First-principles data

1. Ba2IrO4 (barium iridium oxide) (space group No. 139), uniaxially strained by -0.5% along [110]: MACE-MPA-0 (machine-learned potential) volume 15.9 Å³/atom
2. intermetallic Ir3InAl2 (space group No. 123): SCAN+rVV10 density of states within about 0.2 eV of the Fermi level 0.256 states/eV per atom
3. Ga2AlPAs2 (space group I-4m2), +0.8% biaxial strain in the (001) plane: DFT-HSE06 calculated band gap 2.05 eV
4. HfGeO4 (space group I41/amd): HLE16 mean electronic relative permittivity 3.921, long-wavelength refractive index (mean over directions) 1.980, birefringence (extraordinary less ordinary index) 0.099
5. Ru5Al3 (space group P-6m2): DFT-r2SCAN density of states within about 0.2 eV of the Fermi level 0.662 states/eV per atom
6. In2Te (indium telluride) (space group No. 63), under biaxial strain of +2% in the (100) plane, other dimensions fixed: optB88-vdW density of states within about 0.2 eV of the Fermi level 0.409 states/eV per atom
7. BaSr2CoSi2O8 (space group P-3m1): DFT-PBEsol shear modulus (Hill average) 48.56 GPa, Young's modulus (Hill average) 126.3 GPa, elastic constant C11 176.6 GPa, elastic constant C12 78.27 GPa, elastic constant C13 53.15 GPa, elastic constant C33 231.4 GPa
8. intermetallic MgLaZn2Ga (space group No. 119): DFT (LDA) volume 19.8 Å³/atom
9. C40 vanadium disilicide (space group No. 180), uniaxially strained by -1.2% along [11-20]: CHGNet 0.3.0 (machine-learned potential) lowest optical phonon at the zone centre (negative if imaginary) 84.05 cm⁻¹
10. Ga4 In1 P3 Sb2 (space group No. 160), under biaxial strain of +3% in the (0001) plane, other dimensions fixed: PET-OMAD-S+D3(BJ) (machine-learned potential) (remark: without LO-TO splitting) highest zone-center phonon frequency 347 cm-1
11. Cd4Zn3Se7 (cadmium zinc selenide) (space group No. 160), lattice parameters set to Cd4Zn3S7 values: DFT-r2SCAN mean distance to the nearest neighbour 2.427 Å, mean distance from the Se site to its 4 nearest neighbours 2.460 Å
12. Cd2 Mg3 S3 Se2 (space group No. 160): MS0 mean electron effective mass 0.20 m_e